With HSE, we obtain for a thin film exposing the (100) face of Mg3Si2 (about 8 Å thick, with Zn for the outermost Mg) an electron work function of 3.78 eV.
Calculations on HfZr2Se2Te4 in Cm with optPBE-vdW yield an average DOS within approximately ±0.4 eV of the Fermi level of 0.280 states/eV per atom.
With r²SCAN, we obtain for the (11-20) facet of BPTa2 in P63/mmc, #194 (5.0 Å film) an average DOS within approximately ±0.2 eV of the Fermi level of 0.414 states/eV per atom.
With r²SCAN, we obtain for AgPtZn7 in Fmm2, #42 a heat of formation of -0.16 eV/atom.
Calculations on TaW6 in R-3 with PET-OMat-S (machine-learned potential) yield a wavenumber of the lowest-lying optical phonon at the Brillouin zone centre (negative if imaginary) of 133.5 cm^-1.
With HSE, we obtain for a thin film exposing the (100) face of Ga3In (about 8 Å thick ({110} on the underlying tetragonal axes), with Sn for the outermost Ga) a calculated electronic band gap of 0.00 eV.
With r²SCAN, we obtain for the (010) surface of Pd3As2 in Ibam (5.1 Å film) a surface energy per unit area of 0.68 J/m^2.
Calculations on the (0001) surface of CdO in P63/m (7.4 Å film) with r²SCAN+D3(BJ) yield an EA of 4.59 eV.
Calculations on Mg2P4PbSi in I-4, #82 with DFT-LDA yield a calculated electronic band gap of 0.86 eV.
Calculations on Ca substituting for Y in YB4 in P4/mbm (1 in 8) with PET-OMAD-S (machine-learned potential) yield a substitution energy E_sub of 1.09 eV.
Calculations on the Ta_{Rh} defect in CsCl-type InRh (6.25% Ta) with HSE yield an average DOS within approximately ±0.4 eV of the Fermi level of 0.392 states/eV per atom.
With HSE, we obtain for a neutral O interstitial in In2Ga2P3As in Amm2 (32-atom cell) a calculated maximum gap around the Fermi energy of 1.544 eV and a calculated energy gap between occupied and unoccupied states of 1.544 eV.
With r²SCAN, we obtain for NiRu2Sc3 in P4/mmm, #123 a cell length a of 3.203 Å and a c-axis lattice parameter of 9.390 Å.
Calculations on the Y_{Hf} defect in Hf3NZn3 in Fd-3m, #227 (1 in 12) with r²SCAN+SOC (remark: doubtful: it includes the strain energy of another functional's geometry) yield a substitution energy E_sub of 0.35 eV.
With WC, we obtain for the Cd_{In} defect (site 1 of 2) in CsI6In2La in R3, #146 (25% Cd) a net spin magnetic moment per cell of 1 μ_B and a maximum spin magnetic moment on a single atom of 0.356 μ_B.
Calculations on the (11-20) facet of F6Mn2Sn in P-31m, #162 (5.5 Å film) with PET-OMat-S (machine-learned potential) yield a surface energy per unit area of 0.31 J/m^2.
With GFN1-xTB (tight binding), we obtain for the Nb_{W} defect (site 3 of 3) in S4Se4TaW3 in Pm, #6 (1 in 6) an average DOS within approximately ±0.4 eV of the Fermi level of 0.531 states/eV per atom.
With HSE, we obtain for Ca2ZnGa7 in P-4m2 an average DOS within approximately ±0.4 eV of the Fermi level of 0.188 states/eV per atom.
With r²SCAN, we obtain for the (010) surface of CsVO3 in Pbcm (18.2 Å film) an EA of 2.95 eV.
Calculations on Co2ZrSi2 in I4/mmm with HISS yield a V/N of 12.9 Å³ per atom.
With GGA-PBEsol, we obtain for Zn incorporated on the B sublattice in Li2BF5 in Fddd (substitution level 1/4) (remark: doubtful: it relaxed to a cell whose proportions differ from the given one's by over 8%) a net spin magnetic moment per cell of 0.885 μ_B and a maximum spin magnetic moment on a single atom of 0.152 μ_B.
With GGA-PBEsol, we obtain for the Pb_{Ge} defect in Cu2GeTe4Zn in I-42m, #121 (1 in 4) a substitution energy E_sub of 0.22 eV.
With GGA-PBEsol, we obtain for CaMgY2 in P4/mmm a second-order elastic constant C13 of 23.19 GPa, a second-order elastic constant C33 of 43.70 GPa, a second-order elastic constant C44 of 26.02 GPa, a polycrystalline Poisson's ratio ν (Hill average) of 0.234, a speed of sound (longitudinal, polycrystalline) of 4.330 km s⁻¹ and a transverse wave speed cT in a polycrystalline solid of 2.550 km s⁻¹.
Calculations on FeNi2O6Rh in R3, #146 with AK13 yield a maximum spin magnetic moment on a single atom of 3.998 μ_B.
Calculations on the Mn_{Au} defect (site 2 of 2) in Au3O6Tl in C2/m, #12 (1 in 9) with HSE yield a calculated maximum gap around the Fermi energy of 2.169 eV, a calculated energy gap between occupied and unoccupied states of 2.169 eV, a net spin magnetic moment per cell of 4 μ_B and a maximum spin magnetic moment on a single atom of 3.426 μ_B.
With HSE, we obtain for the Cu_{Ag} defect in AgCRuY2 in P4/mmm, #123 (1 in 6) a substitution energy E_sub of 0.31 eV.
Calculations on the neutral Y_{Ru} defect in PdRuSi2Y in I-4m2, #119 (25-atom cell) with DFT-LDA yield an average DOS within approximately ±0.4 eV of the Fermi level of 0.389 states/eV per atom.
With WC, we obtain for ScZrTaO6 in P42nm an electron effective mass of 1.35 m₀.
With HSE, we obtain for a neutral Sn vacancy (site 3 of 3) in InAuNiSn in P3m1 (36-atom cell, from the pure elements) (remark: doubtful: it includes the strain energy of another functional's geometry) an energy of formation of 2.05 eV.
With rVV10, we obtain for the neutral Va_{Mo} defect (site 2 of 3) in Mo3S6Se2V in P3m1, #156 (36-atom cell, from the pure elements) an energy of formation of 5.08 eV.
Calculations on the (100) facet of In3TiZr4 in I4/mmm, #139 (10.8 Å film) with LDA (VWN) (remark: doubtful: it includes the strain energy of another functional's geometry) yield a surface energy per unit area of 1.65 J/m^2.
With GGA-PBEsol, we obtain for the neutral Sn_{Al} defect (site 2 of 2) in Al3Hf12Sn in P4/mmm, #123 (32-atom cell, from the pure elements) an energy of formation of -0.12 eV.